{"formula": "SnPbI4", "sg": "P2/m", "xc": "PBEsol+D3(BJ)", "remark": "doubtful: it includes the strain energy of another functional's geometry", "energy of mixing from PbI2 and SnI2 in the P-3m1 structure [meV/atom]": 0.377}